Simulation summary

| Formula | System | Functional | Remark | ¹¹⁵In Fermi contact hyperfine coupling [MHz] | Principal hyperfine parameter A_ii of ¹¹⁵In (smallest in magnitude) [MHz] | ¹¹⁵In HFCC (intermediate-magnitude principal component) [MHz] | Strongest principal hyperfine coupling to the indium-115 nucleus [MHz] |
|---|---|---|---|---|---|---|---|
| a-InGaZnO4 (low density, 4.75 g/cc) | In atom (neighbours O at 2.06, 2.07, 2.13, 2.25, 2.28 and 2.31 Å; nearest metal Ga at 3.01 Å; 6.8 Å from the defect) at an O vacancy holding one H (charge 0; as H on metal; the missing O was bonded to 3 In; nearest metals In at 2.2 Å, In at 2.3 Å, In at 2.4 Å, Zn at 3.2 Å and In at 3.7 Å) | HSE06 on r2SCAN geometries | not checked against measurements; a learned potential made the glass; it may ionize in a larger cell; this method's Ga and In couplings were 30 to 70% too small in two measured radicals; the isotropic part lacks core polarization; this form is never the stable one in HSE06 | 90.0 | 89.0 | 89.0 | 92.0 |